First-principles data

- PbCdSn2Te2Se2 (Pmmm): mBEEF (remark: doubtful: the cell and its end members may not have kept one structure) mixing energy relative to PbCdSn₂Se₄ and PbCdSn₂Te₄ in the Pmmm structure 31.87 meV per atom
- MgTiF6 (Fm-3m): DFT (LDA) (remark: doubtful: it includes the strain energy of another functional's geometry) enthalpy of formation -3.70 eV/atom